Calculated properties

SCAN0 run on Mg4Te3SO16 (space group P-43m, cubic) (remark: doubtful: it includes the strain energy of another functional's geometry) finished: mixing energy relative to MgSO4 and MgTeO4 in the F-43m structure = 10.07 meV atom⁻¹